HSE06 predicts that an aluminum–carbon defect pair (AlZr–CO) in monoclinic zirconia [P21/c, #14] (charge +2, spin 1/2, on the O site with 3 Zr at a mean 2.09 Å, about C1 symmetry, nucleus: Al with 4 O at 1.81 to 1.94 Å and 1 C at 1.94 Å, part of the defect, 1.94 Å from the atom with the most spin) (remark: the isotropic part lacks core polarization) has a principal ²⁷Al hyperfine coupling of smallest magnitude of 92.4 MHz, an intermediate-magnitude principal component of A(²⁷Al) of 93.9 MHz and a principal ²⁷Al hyperfine coupling of largest magnitude of 117 MHz.
HSE06 gives a beryllium–carbon defect pair (BeAl–CN) in aluminum nitride (charge -1, spin 1/2, about C3v symmetry, nucleus: Al with 4 N at 1.89 to 1.90 Å, 4.79 Å from the atom with the most spin, mean of 3 alike) (remark: the isotropic part lacks core polarization) a principal ²⁷Al hyperfine coupling of smallest magnitude of 6.60 MHz, an intermediate-magnitude principal component of A(²⁷Al) of 6.77 MHz and a principal ²⁷Al hyperfine coupling of largest magnitude of 9.78 MHz.
HSE06 predicts that a calcium–zirconium defect pair (CaAl–ZrAl) in sapphire (alumina) (charge +2, spin 1, about C1 symmetry, nucleus: Al with 6 O at 1.79 to 2.16 Å, 2.16 Å from the atom with the most spin) (remark: the isotropic part lacks core polarization) has a principal ²⁷Al hyperfine coupling of smallest magnitude of -11.6 MHz, an intermediate-magnitude principal component of A(²⁷Al) of -12.3 MHz and a principal ²⁷Al hyperfine coupling of largest magnitude of -12.6 MHz.
HSE06 gives an aluminum–lanthanum defect pair (AlHf–LaZr) in ordered Hf0.5Zr0.5O2 [Pc, #7] (polar orthorhombic phase, Hf and Zr in alternate (001) planes, charge -1, spin 1/2, about C1 symmetry, nucleus: Al with 5 O at 1.84 to 1.98 Å, part of the defect, 1.87 Å from the atom with the most spin) (remark: this charge is never the stable one; the isotropic part lacks core polarization) a principal ²⁷Al hyperfine coupling of smallest magnitude of -8.36 MHz, an intermediate-magnitude principal component of A(²⁷Al) of -11.1 MHz and a principal ²⁷Al hyperfine coupling of largest magnitude of -11.6 MHz.
HSE06 gives an aluminum–boron defect pair (AlSi–BSi) in beta-silicon nitride [P63/m, #176] (charge -1, spin 1/2, about Cs symmetry, nucleus: Al with 4 N at 1.82 to 1.90 Å, part of the defect, 1.9 Å from the atom with the most spin) (remark: the isotropic part lacks core polarization) a principal ²⁷Al hyperfine coupling of smallest magnitude of -24.9 MHz, an intermediate-magnitude principal component of A(²⁷Al) of -25.4 MHz and a principal ²⁷Al hyperfine coupling of largest magnitude of -26.2 MHz.